Calculated properties

At the PBEsol+SOC level, NaLi2MoF6 [R-3] shows a magnetic moment of 0.3 μ_B/atom.
At the mBEEF level, cubic TiFe4Zn [F-43m] (remark: doubtful) shows a magnetic moment of 1.1 μ_B/atom.
According to DFT-LDA, orthorhombic manganese(IV) oxide [Pnnm] ((001) plane strained biaxially by +1%) has a magnetic moment of 0.0 μ_B/atom.
According to HSE06 hybrid DFT, trigonal SrMn2F6 [P-31m] has a magnetic moment of 1.1 μ_B/atom.